When tetragonal AlAuCa [P4/nmm] is calculated with DFT-r2SCAN, the density of states within about 0.2 eV of the Fermi level is 0.474 states/eV per atom.
When monoclinic ordered HfPtS1.5Se2.5 [Cm] is calculated with rVV10, the bulk modulus is 41 GPa.